Calculated properties

| Crystal | Space group | Functional | Electron effective mass [m_0] |
|---|---|---|---|
| ordered Mg₀.₁₂₅Cd₀.₁₂₅Zn₀.₇₅O | Cm | DFT-LDA | 0.16 |